Computed values

Task: estimate the r²SCAN result for a carbon antisite on the silicon site neighboring oxygen incorporated on the carbon sublattice in 4H-SiC (P63mc) (4H polytype, charge +2, Cs symmetry).
Answer: average C–C bond length over 3 bonds to the defect C 1.525 Å, interatomic distance d_O–Si from the defect O, averaged over 3 adjacent Si atoms 1.842 Å and net integrated spin magnetization 0 Bohr magnetons